Within DFT-r2SCAN, palmierite-type Ba3P2O8 (applied [1-100]–[11-20] shear of +6.75%) is found to have an energy difference ΔE with respect to the unstrained lattice of 7.151 meV per atom and a tangential stress of 2.322 GPa.
Within DFT-r2SCAN, Cu2HgSnS4 (I-42m) (-0.8% [100] uniaxial strain) is found to have an energy difference ΔE with respect to the unstrained lattice of 0.176 meV per atom and a uniaxial stress (tension positive) of -0.325 GPa.
A15 Ta3Au (+1% equibiaxial strain in (001)) was studied in EAM (force field), where its energy difference ΔE with respect to the unstrained lattice equals 3.594 meV per atom and its average in-plane stress (tensile positive) equals 3.012 GPa.
Within DFT-r2SCAN, InGaN2 (I-42d) (+0.5% equibiaxial strain in (001)) is found to have an energy difference ΔE with respect to the unstrained lattice of 0.334 meV per atom and an average in-plane stress (tensile positive) of 0.944 GPa.
Mg5SSeTe3 (R3m) (under uniaxial strain of +1.6% in the [0001] direction, other dimensions fixed) was studied in DFT-r2SCAN, where its energy difference ΔE with respect to the unstrained lattice equals 1.770 meV per atom and its uniaxial stress (tension positive) equals 1.181 GPa.
Within DFT-PBEsol, Mg2Zn3SSe4 (R3m) (-0.8% biaxial strain in the (10-10) plane) is found to have an energy difference ΔE with respect to the unstrained lattice of 0.919 meV per atom and an average in-plane stress (tensile positive) of -0.800 GPa.
Within DFT (LDA), C (R-3m) (applied [1-100]–[0001] shear of +2.4%) is found to have an energy difference ΔE with respect to the unstrained lattice of -0.187 meV per atom and a tangential stress of -0.148 GPa.
Within DFT-PBEsol, Mg2CuAlSe4 (I-42m) (+3% biaxial strain in the (100) plane, other dimensions held) is found to have an energy difference ΔE with respect to the unstrained lattice of 15.58 meV per atom and an average in-plane stress (tensile positive) of 3.311 GPa.
Within r2SCAN+D3(BJ), rhombohedral perovskite BiAlO3 (applied [1-100]–[11-20] shear of +6.75%) is found to have an energy difference ΔE with respect to the unstrained lattice of 16.05 meV per atom and a tangential stress of 6.933 GPa.
InSn (P4/mmm) (+2% uniaxial strain along [100]) was studied in optB88-vdW (remark: doubtful: the k-mesh, or the interpolation on it, may be too coarse), where its energy difference ΔE with respect to the unstrained lattice equals 2.177 meV per atom and its uniaxial stress (tension positive) equals 1.046 GPa.
Within PET-OMat-S (machine-learned potential), rhombohedral KNbO3 (R3m) (-1.5% uniaxial strain along [1-100]) is found to have an energy difference ΔE with respect to the unstrained lattice of 0.526 meV per atom and a uniaxial stress (tension positive) of -1.826 GPa.
Within DFT-PBEsol, OsRuFe2P8 (C2/m) (+2% uniaxial strain along [001]) is found to have an energy difference ΔE with respect to the unstrained lattice of 7.580 meV per atom and a uniaxial stress (tension positive) of 8.947 GPa.
Pb3SeTe2 (Immm) (+2% biaxial strain in the (001) plane, other dimensions held) was studied in DFT-r2SCAN, where its energy difference ΔE with respect to the unstrained lattice equals 8.313 meV per atom and its average in-plane stress (tensile positive) equals 1.916 GPa.
Within Stillinger-Weber (force field), Cd3ZnSe3Te (Cm) (-1.5% [100] uniaxial strain) is found to have an energy difference ΔE with respect to the unstrained lattice of 1.430 meV per atom and a uniaxial stress (tension positive) of -1.100 GPa.
GaAlN2 (R-3m) (+3% shear strain between [0001] and [1-100]) was studied in MACE-MPA-0 (machine-learned potential), where its energy difference ΔE with respect to the unstrained lattice equals 2.637 meV per atom and its tangential stress equals 3.119 GPa.
Within DFT-r2SCAN, Al3P2As (I-4m2) (+3% equibiaxial strain in (001)) is found to have an energy difference ΔE with respect to the unstrained lattice of 14.97 meV per atom and an average in-plane stress (tensile positive) of 3.655 GPa.